Simulation summary

1. trigonal ZnMgO2 (space group P3m1, trigonal): SCAN computed band-gap energy 2.06 eV [experimental value: Mg0.5Zn0.5O (alloy): band gap 4.5 eV (film)]
2. CaIrRuGe2 (space group I-4m2): PBEsol+SOC near-Fermi-level density of states (DOS, window half-width ≈ 0.2 eV) 0.498 states/eV per atom
3. monoclinic AlGa2B2P5 (space group Cm, monoclinic): r²SCAN lowest q = 0 optical phonon frequency ν_opt (minus sign if imaginary) 97.11 cm⁻¹
4. rhombohedral Al5Ga2P4Sb3 (space group R3m, rhombohedral), (11-20) plane strained biaxially by +1.5%: r²SCAN elastic strain energy 5.119 meV atom⁻¹, direction-averaged in-plane stress σ_ip (positive for tension) 2.216 GPa
5. monoclinic ZnCu2I3Cl (space group Cm, monoclinic): PET-OMat-S+D3(BJ) (machine-learned potential) polycrystalline transverse sound velocity 1.544 km s⁻¹, Debye temperature from elastic constants 170.1 K
6. rhombohedral Sn3Al3Sr2BaH3 (space group R3, rhombohedral): MACE-MPA-0 (machine-learned potential) (remark: without LO-TO splitting) highest phonon wavenumber at q = 0 (without LO–TO splitting) 1266 cm⁻¹
7. orthorhombic Pd2InMg4Sr (space group Immm, orthorhombic): r²SCAN mean In–neighbor distance (2 nearest neighbors) 2.707 Å
8. Mg3Te2Se (space group Immm): r²SCAN volume per atom 24.4 Å3/atom
9. tetragonal MoWGeSi3 (space group P4/mmm, tetragonal): MS2 E_f -0.25 eV atom⁻¹
10. PbCl2 (space group P21/m), +1% biaxial strain in the (100) plane: HSE06+BSE E_b (lowest direct exciton) 0.592 eV, RI at 589 nm (incl. excitons) 2.370 [experimental value: unstrained PbCl2 (cotunnite, Pnma): refractive index 2.199 (at 589 nm)]
11. Ti2Ni2GeSi (space group R3m): r²SCAN m_e* 0.94 m_e
12. rhombohedral AlIn3Cd2O8 (space group R-3m, rhombohedral): GW (G₀W₀@r2SCAN) computed band-gap energy 2.67 eV
13. SnSi3Ge6 (space group Cm), at 4 GPa: r²SCAN volume per atom 21.9 Å3/atom
14. InGaSTe (space group Pm): GGA-PBEsol (remark: doubtful) static dielectric constant κ 21.6
15. orthorhombic AlKSeTe (space group I2_12_12_1, orthorhombic), uniaxial strain ∥ [010]: +3.6%: mBEEF computed band-gap energy 3.25 eV
16. Sc2SeS2 (space group Pm): DFT-LDA (remark: doubtful: it includes the strain energy of another functional's geometry) ΔE_mix vs. P21/m Sc2Se3 and P21/m Sc2S3 4.512 meV atom⁻¹